Calculated properties

Crystal  Case  Method  Remark  Result
amorphous SiO2 slab carrying 4.1 F atoms per nm² of surface  etch step (*O)3SiF + HF(g) + HF(g) → (*O)2SiF2 + *OH + HF(g) (HF breaking the Si-O back bond, with a second HF as the proton's relay), site: Si, initial bonds: F 1.56 Å, O 1.61 Å, O 1.62 Å, O 1.64 Å, bond broken: 1.64 Å, cell area: 1.45 nm²  r²SCAN+rVV10  one patch of a glass that a learned potential made; one site of one small amorphous model; the surface is metastable, as it has a lower form  length of the new Si-F bond in the product 1.57 Å; length of the new O-H bond in the product 0.96 Å
NH2/NH-terminated β-Si3N4(10-10) (4.5 NH2/nm², 4.5 NH/nm²)  etch step (*N)3SiF + HF(g) + HF(g) → (*N)2SiF2 + *NH + HF(g) (HF breaking the Si-N back bond, with a second HF as the proton's relay), 1.32 nm² surface cell  r²SCAN+rVV10  -  length of the new Si-F bond in the product 1.60 Å; length of the new N-H bond in the product 1.02 Å